First-principles data

Within PBE+D3(BJ), a slab cut parallel to the (10-10) plane of aluminium arsenide (ca. 14 Å thick, outermost arsenic exchanged for phosphorus) is found to have a calculated bandgap energy of 1.64 eV.
A sheet of Sn5ZnO6 (space group Pmm2) (2 layers) was studied in PBE0@PBE, where its calculated bandgap energy equals 2.45 eV.
Within HSEsol, W3MoSe4S4 (space group Pm) is found to have a calculated bandgap energy of 1.28 eV.
Within PBE, a slab cut parallel to the (001) plane of MoPt (film thickness ca. 10 Å, Miller–Bravais indices {10-10} in the hexagonal parent, Ir substitution at the outermost Pt positions) is found to have a calculated bandgap energy of 0.00 eV.
In the lab, bulk AgInS2 (orthorhombic, Pna21) shows a band gap of 1.96 eV (single crystal). A (010) slab of AIS (space group Pna21) (12.3-Å-thick slab) was studied in HSE06@PBE, where its calculated bandgap energy equals 2.07 eV.
Within r2SCAN, the (100) surface of Ta5MoC6 (space group C2/m) (4.7 Å film) is found to have a calculated bandgap energy of 0.00 eV.
AlIn2Ga3Sb6 (space group P31m) was studied in PW91, where its calculated bandgap energy equals 0.00 eV.
Within HSE06@PBE, HfSnS4 (space group Imma) is found to have a calculated bandgap energy of 1.17 eV.